DFT results

Task: estimate the SevenNet-l3i5 (machine-learned potential) result for the Hf4C2AsTe(11-20) surface (space group P-6m2) (8.6 Å film).
Answer: surface energy per unit area 1.36 J m⁻²

Task: estimate the BEEF-vdW result for the (100) surface of SrCu4Ga4 (space group I4/m) (8.3 Å film).
Answer: electron work function 4.25 eV

Task: estimate the WC result for a film with its surfaces parallel to the (10-10) planes of SnTi2 (about 8 Å thick, with Si for the outermost Sn).
Answer: electron work function 4.00 eV

Q: What does PBEsol give for the ScRbGeBr6(11-20) surface (space group P312) (7.0 Å film)?
A: The ionization potential is 6.55 eV.

Q: What does r2SCAN+SOC give for NbPtCu (space group P-6m2)?
A: The computed electronic band gap is 0.00 eV.

Task: estimate the HSE06 result for the Sc2SiSe(11-20) surface (space group R-3m) (11.3 Å film) (remark: doubtful: it includes the strain energy of another functional's geometry).
Answer: surface energy per unit area 1.35 J m⁻²

Task: estimate the PBEsol result for CaCsI3 (space group R-3c).
Answer: ΔE_f -1.80 eV atom⁻¹

Task: estimate the PET-OMat-S (machine-learned potential) result for the Hf5C4N(1 1 0) surface (space group C2/m) (12.3 Å film).
Answer: surface energy per unit area 3.34 J m⁻²

Q: What does OFR2 give for tin on the niobium site (SnNb) (site 1 of 4) in IrWNb6 (space group Amm2) (1 in 24) (remark: doubtful: it includes the strain energy of another functional's geometry)?
A: The substitutional energy is 0.57 eV.

Task: estimate the GLLB-SC result for ordered PbS0.2Te0.4Se0.4 (space group Imm2) (remark: doubtful).
Answer: m_e* 0.18 mₑ

Task: estimate the HSE06 result for a neutral vacant lanthanum site (VLa) (site 3 of 3) in Ti4La3O12 (space group Amm2) (38-atom cell, from the pure elements) (remark: doubtful: it includes the strain energy of another functional's geometry).
Answer: formation enthalpy 6.51 eV

Q: What does r2SCAN+D3(BJ)-ATM give for the PtNa2S2(0 1 0) surface (space group Immm) (9.9 Å film) (remark: doubtful: the gap is so narrow that the bands may be crossed or inverted)?
A: The computed electronic band gap is 0.02 eV.

Q: What does PBEsol+DMFT give for the MoZrSi(1 0 0) surface (space group Pnma) (3.5 Å film)?
A: The largest lasting magnetic moment of any d shell in the paramagnetic regime is 0.139 μB, the largest instantaneous d-electron local moment is 1.792 μB and the m*/m_band is 1.069.

Q: What does PBEsol give for Ti2TaMn (space group P4/mmm)?
A: The average DOS within approximately ±0.2 eV of the Fermi level is 0.985 states/eV per atom, the average electron speed at the Fermi level is 3.290 10⁵ m/s, the arithmetic mean of the Voigt and Reuss shear moduli is 40.15 GPa, the Hill-averaged Young's modulus is 111.8 GPa, the c11 is 310.4 GPa and the c12 is 108.5 GPa.

Q: What does HSE12s give for Al2Y4La (space group R-3m)?
A: The average DOS within approximately ±0.2 eV of the Fermi level is 0.708 states/eV per atom.

Q: What does HISS give for the BiOsSe(0 1 0) surface (space group P2_1/c) (6.4 Å film)?
A: The ionization potential is 5.09 eV.